Computed values

r²SCAN+rVV10 predicts that a CoLaN₃(010) slab (space group C2/m, no. 12) (6.0 Å thick layer) has a γ_surf of 1.03 J/m^2.

mBEEF predicts that a CsICl₆(11-20) slab (space group R-3m, no. 166) (5.0 Å thick layer) (remark: doubtful: it includes the strain energy of another functional's geometry) has a γ_surf of 0.07 J/m^2.

r²SCAN+SOC gives the (010) surface of Ta5Mo3 (space group C2/m) (4.8 Å film) (remark: doubtful: it includes the strain energy of another functional's geometry) a γ_surf of 3.26 J/m^2.

WC predicts that a ZrFe₂SrO₆(110) slab (space group Pmn2₁, no. 31) (8.8 Å thick layer) (remark: not the ground state; doubtful: it includes the strain energy of another functional's geometry) has a γ_surf of 1.62 J/m^2.

HSEsol predicts that a ZnIrY(100) slab (space group Cmcm, no. 63) (6.2 Å thick layer) (remark: doubtful: it includes the strain energy of another functional's geometry) has a γ_surf of 1.57 J/m^2.

r²SCAN+D3(BJ)+SOC gives a Bi₂Ti₃HfP₂(11-20) slab (space group P3m1, no. 156) (5.5 Å thick layer) (remark: doubtful: it includes the strain energy of another functional's geometry) a γ_surf of 1.70 J/m^2.

r²SCAN gives a MoNbSi(001) slab (space group Pnma, no. 62) (4.0 Å thick layer) a γ_surf of 2.59 J/m^2.

PET-OMat-S (machine-learned potential) gives a Ca₂N₂I(010) slab (space group C2/c, no. 15) (8.1 Å thick layer) a γ_surf of 0.46 J/m^2.

PET-OMat-S (machine-learned potential) predicts that a Cu₅NiPt₂(11-20) slab (space group R3m, no. 160) (5.3 Å thick layer) has a γ_surf of 1.84 J/m^2.

HSE06 gives a TaNaN₂(110) slab (space group I-42d, no. 122) (7.5 Å thick layer) a γ_surf of 1.95 J/m^2.

SOGGA gives an Y₄SiAs₂Se(100) slab (space group I-4m2, no. 119) (5.7 Å thick layer) (remark: doubtful: it includes the strain energy of another functional's geometry) a γ_surf of 0.82 J/m^2.

MACE-MPA-0 (machine-learned potential) gives a Zn₂Co₃Ge₂(0001) slab (space group R-3m, no. 166) (6.4 Å thick layer) a γ_surf of 1.38 J/m^2.

HISS gives an YSbS₃(010) slab (space group P2₁/m, no. 11) (6.1 Å thick layer) (remark: doubtful: it includes the strain energy of another functional's geometry) a γ_surf of 0.59 J/m^2.

vdW-DF3-opt1 gives a CuSrGe(110) slab (space group I4₁md, no. 109) (4.6 Å thick layer) (remark: doubtful: it includes the strain energy of another functional's geometry) a γ_surf of 0.93 J/m^2.

PET-OMAD-S (machine-learned potential) predicts that a Pb₃Ba(0001) slab (space group R-3m, no. 166) (14.3 Å thick layer) has a γ_surf of 0.34 J/m^2.

r²SCAN predicts that the (100) surface of HfZr2N (space group Cmc21) (8.0 Å film) has a γ_surf of 2.18 J/m^2.